DFT results

r2SCAN+rVV10 predicts that a loss peak (mostly the O-H stretch of weakly hydrogen-bonded OH bonded to Si) in the infrared difference spectrum (after less before, reacting groups only, field normal to the surface, 20 cm-1 line width) of the step Hf-O-H* + TiCl4 → Hf-O-TiCl3* + HCl (earlier: HfCl4 binds at O-H and loses Cl as HCl, then H2O replaces the grafted group's Cl with OH, releasing HCl (three times)) on α-cristobalite SiO2(101) with 4.9 single silanols per nm² (1.6 nm² cell) (remark: such values missed their lab check in r2SCAN+rVV10; the product may have lower forms) has an ω_harm of 3687 1/cm.